Computed values

| compound | symmetry | theory | remark | mixing energy relative to CaB2C2 and PbB2C2 in the I4/mcm structure [meV per atom] |
|---|---|---|---|---|
| tetragonal PbCaB4C4 | I422, tetragonal | HSE06 | doubtful: it includes the strain energy of another functional's geometry | 15.87 |